With r2SCAN+rVV10, we obtain for La2Pd12P7 in P-6 a volumetric mass density of 8.83 g/cc, an E<sub>hull</sub> (compound itself excluded from the hull) of 31 meV/atom, a cohesive energy of the solid of 4.90 eV per atom and a total DOS at the Fermi energy of 0.46 per eV per atom.
Calculations on Ni2CuB2 in P-3m1 with r²SCAN yield a volumetric mass density of 7.17 g/cc, an E<sub>hull</sub> (compound itself excluded from the hull) of 176 meV/atom, a cohesive energy of the solid of 5.14 eV per atom and a total DOS at the Fermi energy of 0.44 per eV per atom.
Calculations on AgReTaTi in P4/nmm with r²SCAN yield a volumetric mass density of 13.30 g/cc, an E<sub>hull</sub> (compound itself excluded from the hull) of 6 meV/atom, a cohesive energy of the solid of 6.05 eV per atom and a total DOS at the Fermi energy of 0.34 per eV per atom.
Calculations on TcBi<sub>22</sub>PbAs<sub>8</sub>Se<sub>24</sub> in P1 with r2SCAN+rVV10 yield a volumetric mass density of 7.42 g/cc, an E<sub>hull</sub> (compound itself excluded from the hull) of 90 meV/atom, a cohesive energy of the solid of 3.03 eV per atom and a total DOS at the Fermi energy of 0.00 per eV per atom.
Calculations on Ta<sub>2</sub>BaSe<sub>4</sub> in Pbcm with r²SCAN yield a volumetric mass density of 7.71 g/cc, an E<sub>hull</sub> (compound itself excluded from the hull) of 46 meV/atom and a cohesive energy of the solid of 5.29 eV per atom.
Calculations on SnGe<sub>2</sub>Si<sub>2</sub> in C2 with r2SCAN+rVV10 yield a volumetric mass density of 4.53 g/cc, an E<sub>hull</sub> (compound itself excluded from the hull) of 47 meV/atom and a cohesive energy of the solid of 4.20 eV per atom.
Calculations on Pt<sub>2</sub>Br<sub>3</sub>F<sub>5</sub> in P2<sub>1</sub> with rev-vdW-DF2 yield a volumetric mass density of 6.51 g/cc and an E<sub>hull</sub> (compound itself excluded from the hull) of 27 meV/atom.
Calculations on CdBi<sub>2</sub>S<sub>4</sub> in C2/m with r2SCAN+rVV10 yield a volumetric mass density of 6.41 g/cc, an E<sub>hull</sub> (compound itself excluded from the hull) of -2 meV/atom and a cohesive energy of the solid of 3.23 eV per atom.
With r²SCAN, we obtain for α-bismuth stannate in Cc a volumetric mass density of 8.24 g/cc, an E<sub>hull</sub> (compound itself excluded from the hull) of -32 meV/atom and a cohesive energy of the solid of 4.42 eV per atom.
With r2SCAN+rVV10, we obtain for K2Hg3S4 in Pbcn a volumetric mass density of 5.72 g/cc, an E<sub>hull</sub> (compound itself excluded from the hull) of -26 meV/atom and a cohesive energy of the solid of 2.52 eV per atom. In experiments on K2Hg3S4 (phase not stated), the density is 5.68 g/cm³ (orthorhombic, X-ray density).
With r²SCAN, we obtain for IrOs2O6 in Pbcn a volumetric mass density of 11.64 g/cc, an E<sub>hull</sub> (compound itself excluded from the hull) of 96 meV/atom, a cohesive energy of the solid of 5.43 eV per atom and a total DOS at the Fermi energy of 0.46 per eV per atom.
Calculations on Al<sub>15</sub>GaC<sub>4</sub>O<sub>16</sub> in Pm with r²SCAN yield a volumetric mass density of 2.88 g/cc, an E<sub>hull</sub> (compound itself excluded from the hull) of 56 meV/atom and a cohesive energy of the solid of 6.13 eV per atom.
Calculations on K2BeTiO4 in Pca21 with r2SCAN+rVV10 yield a volumetric mass density of 3.02 g/cc, an E<sub>hull</sub> (compound itself excluded from the hull) of 45 meV/atom and a cohesive energy of the solid of 5.49 eV per atom.
With r2SCAN+rVV10, we obtain for K<sub>4</sub>H<sub>3</sub>N<sub>7</sub>O<sub>21</sub> in R3 (NSP calculation) a volumetric mass density of 2.13 g/cc and a cohesive energy of the solid of 3.80 eV per atom.
With r2SCAN+rVV10, we obtain for CdSnI4 in P-3m1 a volumetric mass density of 5.37 g/cc, an E<sub>hull</sub> (compound itself excluded from the hull) of 7 meV/atom and a cohesive energy of the solid of 2.38 eV per atom.
Calculations on TlFeCO<sub>6</sub>Te in P1 with r2SCAN+U+rVV10 yield a volumetric mass density of 5.38 g/cc and an E<sub>hull</sub> (compound itself excluded from the hull) of 67 meV/atom.
Calculations on ReGaO<sub>5</sub> in I-4 with r²SCAN yield a volumetric mass density of 5.94 g/cc, an E<sub>hull</sub> (compound itself excluded from the hull) of 85 meV/atom and a cohesive energy of the solid of 5.25 eV per atom.
With r²SCAN, we obtain for wolframite-type ScTaO4 in P2/c a volumetric mass density of 6.89 g/cc, an E<sub>hull</sub> (compound itself excluded from the hull) of -72 meV/atom and a cohesive energy of the solid of 7.35 eV per atom.
With r²SCAN, we obtain for MgTlLiNaSbSe<sub>4</sub> in R3m a volumetric mass density of 5.05 g/cc, an E<sub>hull</sub> (compound itself excluded from the hull) of 32 meV/atom and a cohesive energy of the solid of 3.07 eV per atom.
With r²SCAN, we obtain for Sc<sub>11</sub>Bi<sub>12</sub>AcO<sub>36</sub> in P1 a volumetric mass density of 7.52 g/cc and a cohesive energy of the solid of 5.49 eV per atom.
Calculations on ZnAlNS in Pca21 with r²SCAN yield a volumetric mass density of 4.03 g/cc, an E<sub>hull</sub> (compound itself excluded from the hull) of 192 meV/atom and a cohesive energy of the solid of 4.32 eV per atom.
Calculations on Ti<sub>3</sub>MnO<sub>8</sub> in P2 with r2SCAN+U yield a volumetric mass density of 4.53 g/cc and an E<sub>hull</sub> (compound itself excluded from the hull) of 23 meV/atom.
Calculations on AlLiSiO<sub>4</sub> in Pc with r²SCAN yield a volumetric mass density of 2.60 g/cc, an E<sub>hull</sub> (compound itself excluded from the hull) of 30 meV/atom and a cohesive energy of the solid of 6.03 eV per atom. As measured, AlLiSiO4 (eucryptite) has a density of 2.67 g/cm³ (specific gravity).
Calculations on Al<sub>4</sub>Cu<sub>4</sub>Si<sub>7</sub>Se<sub>18</sub> in C2 with r2SCAN+rVV10 yield a volumetric mass density of 4.21 g/cc, an E<sub>hull</sub> (compound itself excluded from the hull) of 25 meV/atom and a cohesive energy of the solid of 4.01 eV per atom.
Calculations on K<sub>2</sub>Se<sub>3</sub>S<sub>22</sub> in C2 with r2SCAN+rVV10 yield a volumetric mass density of 2.20 g/cc, an E<sub>hull</sub> (compound itself excluded from the hull) of 49 meV/atom and a cohesive energy of the solid of 3.01 eV per atom.
With r²SCAN, we obtain for V<sub>4</sub>CuS<sub>8</sub> in F-43m (NSP calculation) a volumetric mass density of 3.99 g/cc, a cohesive energy of the solid of 4.50 eV per atom and a total DOS at the Fermi energy of 0.87 per eV per atom.
Calculations on Sb<sub>2</sub>O<sub>8</sub>STe in P-1 with r²SCAN yield a volumetric mass density of 4.78 g/cc, an E<sub>hull</sub> (compound itself excluded from the hull) of -11 meV/atom and a cohesive energy of the solid of 4.11 eV per atom.
With r²SCAN, we obtain for CaMg2SbI3 in P-3m1 a volumetric mass density of 3.92 g/cc, an E<sub>hull</sub> (compound itself excluded from the hull) of 26 meV/atom and a cohesive energy of the solid of 2.90 eV per atom.
Calculations on Mg2Sn3Se5S3 in P213 with r2SCAN+rVV10 yield a volumetric mass density of 4.75 g/cc, an E<sub>hull</sub> (compound itself excluded from the hull) of 53 meV/atom and a cohesive energy of the solid of 3.61 eV per atom.
With r²SCAN, we obtain for Ti<sub>9</sub>Hf<sub>6</sub>Rb<sub>2</sub>C<sub>12</sub>O<sub>6</sub> in P-31m a volumetric mass density of 7.32 g/cc, a cohesive energy of the solid of 7.07 eV per atom and a total DOS at the Fermi energy of 0.089 per eV per atom.
With r²SCAN, we obtain for CoRuSiP in Pmn21 a volumetric mass density of 7.34 g/cc, an E<sub>hull</sub> (compound itself excluded from the hull) of 23 meV/atom, a cohesive energy of the solid of 5.34 eV per atom and a total DOS at the Fermi energy of 0.13 per eV per atom.
Calculations on SrNi5Co2O14 in P-1 with r2SCAN+U yield a volumetric mass density of 4.34 g/cc and an E<sub>hull</sub> (compound itself excluded from the hull) of 73 meV/atom.